Simulation summary

Hf4RhZn [P4/mmm], Ti substituting for Hf (13-fold site), 1 in 16 / HSE / energy of substitution: 0.22 eV